Si: the Si(001) surface with 3 Ge and 1 Si added, structure 3352ac
functional: PBEsol
energy from the start: -1.41 eV